DFT results

GGA-PBE gives the scandium lead boride Sc3PbB (space group Pm-3m) a mass per unit volume of 5.71 g/cm^3, an energy relative to competing phases of -21 meV/atom, a cohesion energy of 4.84 eV atom⁻¹ and a N(EF) of 0.28 per eV per atom.
GGA-PBE predicts that the calcium manganese silicide CaMn2Si2 (space group I4/mmm) has a mass per unit volume of 4.23 g/cm^3, an energy relative to competing phases of 25 meV/atom, a cohesion energy of 4.17 eV atom⁻¹ and a N(EF) of 0.45 per eV per atom.
r²SCAN predicts that LaNi2Sn2 (space group P4/nmm) has a mass per unit volume of 8.08 g/cm^3, an energy relative to competing phases of -14 meV/atom, a cohesion energy of 4.53 eV atom⁻¹ and a N(EF) of 0.63 per eV per atom.
r²SCAN+rVV10 predicts that the cesium nickel oxide Cs2NiO3 (space group Cmcm) has a mass per unit volume of 4.79 g/cm^3, an energy relative to competing phases of 46 meV/atom and a cohesion energy of 3.77 eV atom⁻¹.
r²SCAN+rVV10 gives the thallium aluminum fluoride Tl2AlF5 (space group P4/mmm) a mass per unit volume of 6.24 g/cm^3, an energy relative to competing phases of 25 meV/atom and a cohesion energy of 4.54 eV atom⁻¹.
r²SCAN+rVV10 gives matlockite-type CaBrF a mass per unit volume of 3.89 g/cm^3, an energy relative to competing phases of -41 meV/atom and a cohesion energy of 4.85 eV atom⁻¹.
r²SCAN predicts that the copper zinc technetium oxide Cu2ZnTcO6 (space group P-1) has a mass per unit volume of 5.96 g/cm^3, an energy relative to competing phases of 76 meV/atom and a cohesion energy of 4.43 eV atom⁻¹.
r²SCAN+D4 predicts that NiAs-type ZrTe has a mass per unit volume of 7.60 g/cm^3, an energy relative to competing phases of 82 meV/atom and a N(EF) of 0.37 per eV per atom.
r²SCAN+rVV10 predicts that the sodium silver selenide NaAgSe (space group Fddd) (spin-unpolarized) has a mass per unit volume of 4.54 g/cm^3 and a cohesion energy of 2.99 eV atom⁻¹.
r²SCAN gives ErPdB4 (space group I4/mmm) a mass per unit volume of 8.09 g/cm^3, an energy relative to competing phases of 42 meV/atom and a N(EF) of 0.21 per eV per atom.
r²SCAN gives the chromium fluoride CrF2 (space group P21/c) a mass per unit volume of 3.82 g/cm^3 and a cohesion energy of 4.45 eV atom⁻¹. In the lab, it shows a density of 3.79 g/cm³ (monoclinic) and a cohesive energy of 4.75 eV per atom (heats of formation).
r²SCAN gives HfAsTe (space group Immm) a mass per unit volume of 8.99 g/cm^3, an energy relative to competing phases of 19 meV/atom, a cohesion energy of 4.73 eV atom⁻¹ and a N(EF) of 0.12 per eV per atom.
r²SCAN predicts that NaNb(BO3)2 (space group R-3) has a mass per unit volume of 3.55 g/cm^3, an energy relative to competing phases of 27 meV/atom and a cohesion energy of 6.34 eV atom⁻¹.
r²SCAN+U gives the copper iron fluoride Cu2Fe3F10 (space group C2/m) a mass per unit volume of 4.46 g/cm^3.
GGA-PBE gives the yttrium cadmium germanide YCdGe (space group P-62m) a mass per unit volume of 6.70 g/cm^3, an energy relative to competing phases of 97 meV/atom, a cohesion energy of 3.41 eV atom⁻¹ and a N(EF) of 0.75 per eV per atom.
r²SCAN+rVV10 gives Ba2Ag5BiTe6 (space group C2/m) a mass per unit volume of 7.02 g/cm^3, an energy relative to competing phases of 26 meV/atom and a cohesion energy of 3.39 eV atom⁻¹.
r²SCANh gives Lu3Ta2O9(OH) (space group P21/c) a mass per unit volume of 9.28 g/cm^3 and an energy relative to competing phases of 23 meV/atom.
r²SCAN+rVV10 predicts that the gadolinium lutetium sulfide GdLuS3 (space group Cmcm) has a mass per unit volume of 6.47 g/cm^3, an energy relative to competing phases of -2 meV/atom and a cohesion energy of 6.00 eV atom⁻¹.
r²SCAN predicts that RhCuZn2 intermetallic (space group P4/mmm) has a mass per unit volume of 9.58 g/cm^3, a cohesion energy of 3.43 eV atom⁻¹ and a N(EF) of 0.197 per eV per atom.
r²SCAN gives CaGdZr3N5 (space group R3m) a mass per unit volume of 6.87 g/cm^3, an energy relative to competing phases of -4 meV/atom, a cohesion energy of 6.57 eV atom⁻¹ and a N(EF) of 0.21 per eV per atom.
r²SCAN+rVV10 predicts that the potassium scandium sulfide KScS2 (space group P63/mmc) has a mass per unit volume of 2.71 g/cm^3 and a cohesion energy of 4.88 eV atom⁻¹.
rev-vdW-DF2 gives ordered PIBr (space group P-1) a mass per unit volume of 3.97 g/cm^3 and an energy relative to competing phases of 2 meV/atom.
r²SCAN predicts that the thallium rhodium telluride TlRhTe2 (space group R-3m) (spin-unpolarized) has a mass per unit volume of 8.65 g/cm^3, a cohesion energy of 3.38 eV atom⁻¹ and a N(EF) of 0.541 per eV per atom.
r²SCAN+rVV10 gives the thallium lutetium telluride TlLuTe2 (space group R3m) a mass per unit volume of 7.88 g/cm^3 and a cohesion energy of 4.10 eV atom⁻¹. In the lab, TlLuTe2 (α-NaFeO2 type, R-3m) shows a density of 7.73 g/cm³ (X-ray density).
r²SCAN gives wurtz-stannite Ag2HgGeS4 a mass per unit volume of 5.54 g/cm^3, an energy relative to competing phases of -6 meV/atom and a cohesion energy of 3.03 eV atom⁻¹. In experiments on Ag2HgGeS4 (orthorhombic), the density is 5.629 g/cm³ (calculated from X-ray cell).
r²SCAN predicts that the bismuth gallium sulfide BiGa3S6 (space group R3) has a mass per unit volume of 4.01 g/cm^3, an energy relative to competing phases of 86 meV/atom and a cohesion energy of 3.48 eV atom⁻¹.
r²SCAN gives RbAl(SO4)2 (space group P-3) a mass per unit volume of 3.11 g/cm^3, an energy relative to competing phases of -41 meV/atom and a cohesion energy of 4.78 eV atom⁻¹.
r²SCAN gives Sr5CuF12 (space group Amm2) a mass per unit volume of 4.53 g/cm^3, an energy relative to competing phases of 42 meV/atom and a cohesion energy of 5.10 eV atom⁻¹.
r²SCAN predicts that Th2Ni17 (space group R-3m) has a mass per unit volume of 10.19 g/cm^3, an energy relative to competing phases of 22 meV/atom, a cohesion energy of 5.00 eV atom⁻¹ and a N(EF) of 1.13 per eV per atom.
r²SCAN gives the tin fluoride SnF3 (space group Fm-3m) a mass per unit volume of 3.54 g/cm^3, an energy relative to competing phases of 36 meV/atom and a cohesion energy of 4.04 eV atom⁻¹.
r²SCAN+rVV10 gives LaBiO2Te (space group Pnma) a mass per unit volume of 8.04 g/cm^3 and a cohesion energy of 5.17 eV atom⁻¹.
r²SCAN predicts that V6O7 (space group Fm-3m) has a mass per unit volume of 5.64 g/cm^3, a cohesion energy of 6.05 eV atom⁻¹ and a N(EF) of 0.293 per eV per atom.